Calculated properties

The (010) surface plane of monoclinic TmNaS2O8 (P21/m, no. 11) (3.4 Å film) was studied in GGA-PBEsol, where its E_vac − E_CBM equals 6.73 eV.
trigonal Cd6K3Rb3As5P (P31m, no. 157) was studied in LAK (remark: doubtful: it includes the strain energy of another functional's geometry), where its formation energy referenced to the P-3m1 phases of RbKCd2P2 and RbKCd2As2 equals 0.940 meV per atom.
A neutral F vacancy (next to 2 Mg) in Na2MgAlF7 (Imma) (44-atom cell) was studied in HSE, where its calculated widest band gap in the vicinity of the Fermi level equals 6.585 eV, its calculated E_gap (HOMO-LUMO) equals 1.423 eV, its net spin magnetisation per cell equals 1 μ_B and its maximum spin magnetic moment on a single atom equals 0.027 μ_B.
A neutral sulfur-on-gold antisite defect (S_Au) in hexagonal AuV4C2S (P-6m2, no. 187) (32-atom cell, from the pure elements) was studied in LAK (remark: doubtful: it includes the strain energy of another functional's geometry), where its E_form equals -0.57 eV.
The (001) surface plane of cubic YbB12 (Fm-3m, no. 225) (7.5 Å film) was studied in r²SCAN, where its mean distance to the closest neighbouring atom equals 1.741 Å, its z_max − z_min of the slab's atomic positions equals 5.966 Å and its shortest interatomic distance d_min equals 1.636 Å.
Within r²SCAN, hexagonal CuSrP (P-6m2, no. 187) is found to have a cell volume per atom of 20.8 Å3/atom.
A (001) surface slab of InAg2 (about 12 Å thick ({0001} on the underlying hexagonal axes)) was studied in BEEF-vdW, where its electronic DOS in a window of about ±0.2 eV centered on the Fermi energy equals 0.295 states/eV per atom.
The (110) surface plane of tetragonal Rh2NbCa (P4/mmm, no. 123) (11.1 Å film) was studied in SCAN+rVV10, where its work function φ equals 3.64 eV.